{"formula": "aqueous conversion of [Ce(P2O7)(H2O)6]⁻ (square antiprismatic, doublet, ligand bound by 2 phosphoryl O) to [Ce(P2O7)(H2O)5]⁻ (capped octahedral, doublet, ligand bound by 2 phosphoryl O)", "case": "balanced by liquid water; ligand, in any protonation state: pyrophosphate", "xc": "PBE0-D3(BJ)/SMD//B3LYP-D4 with no outer waters", "remark": "not checked against measurements", "ΔG° at 25 °C [kJ mol⁻¹]": -1.8}